Compound & Symmetry & System & Theory & Defect formation energy [eV] \\
\hline
tetragonal BaTiO3 & P4mm & neutral O vacancy (VO) (next to 1 Ti), 30-atom simulation cell, with respect to the elemental phases & SevenNet-0 (machine-learned potential) & 4.90 \\
Pd6GeSi2 & P3 & neutral N at an interstitial site (N_i), 27-atom simulation cell, with respect to the elemental phases & PET-MAD-S 1.6 (machine-learned potential) & 1.77 \\